First-principles data

- LuB2C (#55), Ge_{C} defect, 1 in every 8 substituted: optB88-vdW density of states within about 0.4 eV of the Fermi level 0.189 states/eV per atom
- L12 Pt3Ag (#221), Sc_{Ag} defect, 1 in every 8 substituted: OFR2 substitution energy -4.28 eV
- Ag2Cr3TaS8 (#166), Cr_{Ag}^{×} defect, pure-element reservoirs, 28-atom supercell: DFT-PBEsol defect formation energy 0.04 eV
- Ta2Nb5Co6 (R-3m), (10-11) surface, 8.4 Å film: DFT-HSE06 computed band gap 0.00 eV
- Zr3TiCo2Ni2Ge4 (Pm): DFT-r2SCAN energy of formation -0.70 eV/atom
- Ga3PAs2 (P3m1), Te substituting for P (site 2 of 2), 25% Te: DD-RSH-CAM computed widest gap near the Fermi level 0.654 eV, computed gap between filled and empty levels 0.000 eV
- CrCoPt2 (#123): HISS (remark: doubtful) elastic constant C44 95.83 GPa, Poisson's ratio (Hill average) 0.271, longitudinal speed of sound in a polycrystal 4.406 km/s, transverse speed of sound in a polycrystal 2.470 km/s, elastic Debye temperature 335.5 K
- Mg2ZnO3 (#10): DFT-PBEsol shear modulus (Hill average) 103.9 GPa, Young's modulus (Hill average) 258.7 GPa, Poisson's ratio (Hill average) 0.245, longitudinal speed of sound in a polycrystal 8.066 km/s, transverse speed of sound in a polycrystal 4.686 km/s, elastic Debye temperature 731.5 K
- SrCaTe4 (#125): DFT-HSE06 volume 33.1 Å³/atom
- NbPtSi (Pnma), (001) surface, 3.7 Å film: HSE12 work function 4.29 eV
- VNi6Ge6 (#191), (10-11) surface, 7.5 Å thick film: DFT-r2SCAN mean distance to the nearest neighbour 2.404 Å, distance between the film's outermost nuclei 6.232 Å, shortest distance between two atoms 2.318 Å
- Na5HCl4 (R-3m): r2SCAN-L (remark: doubtful: it includes the strain energy of another functional's geometry) energy of formation -1.66 eV/atom